First-principles data

PET-MAD-S 1.6 (machine-learned potential) predicts that a cadmium dopant on a palladium site (Cd_Pd) in orthorhombic LaPd2Ge (Pnma) (substitution level 1/16) has a substitution energy E_sub of 1.22 eV.
DFT-LDA predicts that a (110) surface slab of Sc2PtPd (≈9 Å thick, Pd → Ni substitution at the outermost Pd sites) has a density of states within about 0.2 eV of the Fermi energy of 0.599 states/eV per atom.
DFT-LDA predicts that the neutral gallium self-interstitial (Ga_i) in tetragonal YGa6 (P4/nbm) (supercell size: 28 atoms) has a density of states within about 0.4 eV of the Fermi energy of 0.255 states/eV per atom.
r²SCAN predicts that monoclinic LaY2BiTe2 (C2/m) has a density of states within about 0.4 eV of the Fermi energy of 0.530 states/eV per atom, a Hill shear modulus of 29.61 GPa, a polycrystalline Young's modulus (Hill) of 76.26 GPa, a formation energy referenced to the Immm phases of Y3BiTe2 and La3BiTe2 of 10.55 meV atom⁻¹, a ν (Hill average) of 0.288 and a longitudinal sound velocity vl (polycrystalline) of 3.824 km s⁻¹.
r²SCAN predicts that orthorhombic Y2PdGa7 (C222) has an a of 5.900 Å, a unit cell dimension b of 5.906 Å and a unit-cell parameter c of 10.66 Å.
GGA-PBEsol predicts that monoclinic Fe5MnCoNi5 (Cm) has a Co–neighbour distance averaged over the 12 closest atoms of 2.484 Å and a Mn–neighbour distance averaged over the 12 closest atoms of 2.501 Å.
HSE gives the (110) tetragonal RhPt2Ni2Al5 surface (P4/mmm) (thickness t = 8.3 Å) a density of states within about 0.2 eV of the Fermi energy of 0.284 states/eV per atom.
GGA-PBEsol predicts that the (110) surface of Pd2AuCu3 (P4/mmm) (6.4 Å film) has a surface formation energy of 1.58 J/m^2.